First-principles data

As₂CeGdO₂Zn₂ (P4mm) was studied in DFT-r2SCAN, where its effective mass of conduction electrons within the a–b plane equals 0.32 m₀ and its electron effective mass along [001] equals 2.6 m₀.
Within r2SCAN+rVV10 shifted to the HSE06 gap, As₂Ba₄BrI (P2/m) is found to have a n (λ = 589 nm, E nearly ⊥ ab) of 2.72, an index of refraction for b-polarized light (589 nm) of 2.74 and a refractive index for 589 nm light polarised at an angle of 4° to the a-axis of 2.75.
Within r2SCAN+rVV10, BaK₂Np₂S₇ (I4/mmm) is found to have an average net Bader charge per K atom of 0.85 e, an average net Bader charge per Ba atom of 1.57 e, an average net Bader charge per Np atom of 2.00 e and an average net Bader charge per S atom of -1.04 e.
Within r2SCAN+rVV10, mercuric sulfide (Pmmn) is found to have a single-crystal elastic constant C11 of 83.3 GPa, a single-crystal elastic constant C12 of 17.5 GPa, a single-crystal elastic constant C13 of 34.2 GPa, a single-crystal elastic constant C22 of 24.7 GPa, a single-crystal elastic constant C23 of 17.8 GPa and a single-crystal elastic constant C33 of 33.9 GPa.
Li4MnNp3Se8 (R-3m) was studied in DFT-r2SCAN, where its average Bader volume of Li equals 4.1 Å3, its average Bader volume of Mn equals 13.4 Å3, its average Bader volume of Np equals 20.9 Å3 and its average Bader volume of Se equals 34.9 Å3.
BiO₄Ru (Pc) was studied in DFT-r2SCAN, where its magnitude of the Ru quadrupole coupling constant equals 129 MHz and its highest Ru NQR frequency equals 38.7 MHz.
RbAu2Tl2 (C2/m) was studied in DFT-r2SCAN, where its shortest Au–Au distance equals 2.87 angstrom, its dNN(Au–Tl) equals 2.92 angstrom and its dNN(Rb–Au) equals 3.45 angstrom.
Mg4Pd5Bi4 (R3m) was studied in DFT-r2SCAN, where its real part of the dielectric function at 633 nm equals 3.2 and its imaginary part of the dielectric function at 633 nm equals 8.4.